{"formula": "Ru11Rh", "sg": "Amm2", "xc": "GFN1-xTB (tight binding)", "bulk elastic modulus [GPa]": 212}
{"formula": "ordered AlSb0.25P0.25As0.5", "sg": "Pm", "xc": "PET-OMat-S (machine-learned potential)", "bulk elastic modulus [GPa]": 64}
{"formula": "zinc-blende InSb", "sg": "F-43m", "xc": "DFT-PBEsol", "bulk elastic modulus [GPa]": 43, "expt.": "bulk modulus 46.5 GPa (zincblende, ultrasonic)"}
{"formula": "YCo4Al8", "sg": "I4/mmm", "xc": "PET-OMat-S (machine-learned potential)", "bulk elastic modulus [GPa]": 127}
{"formula": "RuFe", "sg": "Pm-3m", "xc": "PET-OMat-S (machine-learned potential)", "bulk elastic modulus [GPa]": 185}
{"formula": "CoMo", "sg": "Pm-3m", "xc": "EAM (force field)", "remark": "not the ground state", "bulk elastic modulus [GPa]": 186}
{"formula": "Ba2ZrNbO6", "sg": "Fm-3m", "xc": "DFT-PBEsol", "bulk elastic modulus [GPa]": 171}
{"formula": "In3GaAl2N6", "sg": "P3m1", "xc": "MACE-MPA-0+D3(BJ) (machine-learned potential)", "bulk elastic modulus [GPa]": 142}
{"formula": "MgMn3Se4", "sg": "P-4m2", "xc": "SevenNet-0 (machine-learned potential)", "bulk elastic modulus [GPa]": 51}
{"formula": "In2GaAl3Sb6", "sg": "Cm", "xc": "MACE-MPA-0 (machine-learned potential)", "bulk elastic modulus [GPa]": 47}
{"formula": "ordered ZnSn0.5Ge0.5O3", "sg": "R3", "xc": "rigid-ion Morse (force field)", "bulk elastic modulus [GPa]": 210}
{"formula": "spinel Ge2SiN4", "xc": "DFT-r2SCAN", "bulk elastic modulus [GPa]": 275}
{"formula": "Mg6Zn2PN", "sg": "P4/mmm", "case": "constrained to the Mg6Zn2BN lattice", "xc": "DFT-PBE", "bulk elastic modulus [GPa]": 81}
{"formula": "ordered WGe0.5Si0.5", "sg": "P-6m2", "xc": "DFT-r2SCAN", "bulk elastic modulus [GPa]": 221}
{"formula": "PdTi3Ge2Si2", "sg": "Pm", "xc": "SevenNet-0 (machine-learned potential)", "remark": "doubtful: it relaxed to a cell whose proportions differ from the given one's by over 8%", "bulk elastic modulus [GPa]": 126}
{"formula": "MnFePdNi9", "sg": "P4mm", "xc": "PET-OMat-S (machine-learned potential)", "bulk elastic modulus [GPa]": 181}
{"formula": "MgSnN2", "sg": "R3m", "xc": "PW91", "bulk elastic modulus [GPa]": 108}
{"formula": "FePd4", "sg": "R-3m", "xc": "EAM (force field)", "bulk elastic modulus [GPa]": 187}
{"formula": "HgCd2SeTe2", "sg": "I-4m2", "xc": "Stillinger-Weber (force field)", "bulk elastic modulus [GPa]": 46}
{"formula": "Hf2Nb3N5", "sg": "R-3m", "xc": "PET-OMAD-S (machine-learned potential)", "bulk elastic modulus [GPa]": 281}
{"formula": "wurtzite ZnSe", "sg": "P6_3mc", "xc": "PBE+D3(BJ)", "bulk elastic modulus [GPa]": 63, "expt.": "ZnSe (F-43m): bulk modulus 62.5 GPa"}
{"formula": "RuNi2Co3", "sg": "P3m1", "xc": "MACE-MPA-0 (machine-learned potential)", "bulk elastic modulus [GPa]": 205}
{"formula": "Mg2CdZnO4", "sg": "P4/mmm", "xc": "DFT-PBEsol", "bulk elastic modulus [GPa]": 160}
{"formula": "Zr2InTe3", "sg": "P-3m1", "xc": "PET-OMat-S (machine-learned potential)", "bulk elastic modulus [GPa]": 41}
{"formula": "InBNP", "sg": "P3m1", "xc": "SevenNet-0 (machine-learned potential)", "bulk elastic modulus [GPa]": 96}
{"formula": "SnTe", "sg": "Fm-3m", "case": "constrained to the GeTe lattice", "xc": "PET-OMat-S (machine-learned potential)", "bulk elastic modulus [GPa]": 87, "expt.": "unstrained SnTe (rock-salt, Fm-3m): bulk modulus 42 GPa"}
{"formula": "MnFeNi6", "sg": "P4/mmm", "xc": "MACE-MPA-0 (machine-learned potential)", "bulk elastic modulus [GPa]": 197}
{"formula": "YAlN2", "sg": "R-3m", "xc": "MACE-MPA-0 (machine-learned potential)", "bulk elastic modulus [GPa]": 186}
{"formula": "CoMnSSe", "sg": "R3m", "xc": "PET-OMat-S (machine-learned potential)", "remark": "doubtful", "bulk elastic modulus [GPa]": 92}
{"formula": "B2 CoAl", "xc": "EAM (force field)", "bulk elastic modulus [GPa]": 131, "expt.": "bulk modulus 162 GPa (CsCl type)"}
{"formula": "Pt3Fe", "sg": "Pm-3m", "case": "constrained to the Ni3Fe lattice", "xc": "MACE-MPA-0 (machine-learned potential)", "bulk elastic modulus [GPa]": 892}
{"formula": "Pm", "sg": "Fm-3m", "xc": "DFT (LDA)", "bulk elastic modulus [GPa]": 40, "expt.": "Pm (P63/mmc): bulk modulus 38 GPa (298 K)"}